Simulation summary

Q: What does r2SCAN give for Cu3Se2S in P-6m2?
A: The magnetic moment per atom is 0.00 μ_B/atom.

Q: What does r2SCAN+rVV10 give for Cs₂CaCl₄ in I4/mmm, #139?
A: The magnetic moment per atom is 0.00 μ_B/atom.

Q: What does r2SCAN give for LiRaF₃ in Pm-3m, #221?
A: The magnetic moment per atom is 0.00 μ_B/atom.

Q: What does r2SCAN give for Heusler Ru₂MnSb?
A: The magnetic moment per atom is 0.00 μ_B/atom.

Q: What does r2SCAN+rVV10 give for NiGe₃P₄ in I-42m, #121?
A: The magnetic moment per atom is 0.00 μ_B/atom.

Q: What does r2SCAN give for CsZnTaTe₄ in I-4, #82?
A: The magnetic moment per atom is 0.00 μ_B/atom.

Task: estimate the r2SCAN result for caesium germanium bromide in Cmc2₁, #36.
Answer: magnetic moment per atom 0.00 μ_B/atom

Task: estimate the r2SCAN+D4 result for ordered HgI₀.₅Cl₀.₅ in I4mm, #107.
Answer: magnetic moment per atom 0.00 μ_B/atom

Task: estimate the r2SCAN result for GeSb2O6 in P312.
Answer: magnetic moment per atom 0.00 μ_B/atom

Q: What does r2SCAN+rVV10 give for RaBa₃Ta₂O₉ in P6₃/m, #176?
A: The magnetic moment per atom is 0.00 μ_B/atom.

Q: What does r2SCAN+rVV10 give for HgI₄ in Cmcm, #63?
A: The magnetic moment per atom is 0.00 μ_B/atom.

Task: estimate the r2SCAN+rVV10 result for RbRhP in P4/nmm, #129.
Answer: magnetic moment per atom 0.00 μ_B/atom

Task: estimate the r2SCAN result for Na4UO5 in I4/m.
Answer: magnetic moment per atom 0.00 μ_B/atom

Q: What does r2SCAN give for LiY₂MgRh₈ in P-4m2, #115?
A: The magnetic moment per atom is 0.00 μ_B/atom.

Q: What does r2SCAN give for CuAlSi₂As₄ in Pc, #7?
A: The magnetic moment per atom is 0.00 μ_B/atom.

Task: estimate the r2SCAN+rVV10 result for Li3(OH)2I in Pmmn.
Answer: magnetic moment per atom 0.00 μ_B/atom

Task: estimate the r2SCAN+rVV10 result for NaLi(BF₄)₂ in P-4, #81.
Answer: magnetic moment per atom 0.00 μ_B/atom

Q: What does r2SCAN give for Cs2Mo2O7 in Cmce?
A: The magnetic moment per atom is 0.00 μ_B/atom.

Task: estimate the PBEsol result for YRuSn₂ in Cmcm, #63.
Answer: magnetic moment per atom 0.00 μ_B/atom

Task: estimate the r2SCAN result for NbO2F in Cmmm.
Answer: magnetic moment per atom 0.00 μ_B/atom

Q: What does r2SCAN+rVV10 give for KBi₂CuS₄ in C2/m, #12?
A: The magnetic moment per atom is 0.00 μ_B/atom.

Q: What does r2SCAN give for ScTh₂TaO₈ in P2, #3?
A: The magnetic moment per atom is 0.00 μ_B/atom.

Q: What does r2SCAN give for La₂NI₂Br in Ibam, #72?
A: The magnetic moment per atom is 0.00 μ_B/atom.

Task: estimate the HSE06 result for CaB₃C₄N in P-6m2, #187.
Answer: magnetic moment per atom 0.00 μ_B/atom